First-principles data

TiSi26C27 (space group F-43m), (110)-oriented surface by r²SCAN -> ionization energy 5.63 eV
Al2SeS2 (space group I4_1md), (110)-oriented surface by r²SCAN -> ionization energy 6.04 eV
α-MgSO4, (112)-oriented surface by r²SCAN -> ionization energy 8.31 eV
SrPb3S4 (space group R-3m), (01-18) surface by r2SCAN+rVV10 -> ionization energy 4.51 eV
Zn3YP3 (space group P6_3/mmc), (10-10)-oriented surface by r²SCAN -> ionization energy 4.50 eV
MnAsSe3 (space group C2/m), (001) surface by r2SCAN+rVV10 -> ionization energy 5.68 eV
CuCd2AlTe4 (space group I-42m), (102) surface by r2SCAN+rVV10 -> ionization energy 5.12 eV
La2ZnNiO6 (space group R-3), (10-14) surface, no spin by r²SCAN -> ionization energy 6.32 eV
ordered Sr0.8Ca0.2O (space group I4/m), (001)-oriented surface by r2SCAN+rVV10 -> ionization energy 3.84 eV
WBaN3 (space group P2_1/c), (10-2)-oriented surface by r²SCAN -> ionization energy 3.32 eV
Zn2CaAs2 (space group P-3m1), (10-11)-oriented surface by r²SCAN -> ionization energy 4.02 eV
β-In2S3, (001)-oriented surface by r²SCAN -> ionization energy 6.14 eV